Computed values

## BeO2Zn (space group P3m1), -1.5% biaxial strain parallel to (0001)
GW (G0W0@PBE) results
theoretical smallest direct gap: 3.970 eV